Simulation summary

r2SCAN gives HfTi2Os3 [P-3m1] a calculated density of 15.11 g/cc, an E_compound − E_competing phases of 42 meV per atom, an atomization energy per atom of 7.44 eV atom⁻¹ and a DOS at EF of 0.16 per eV per atom.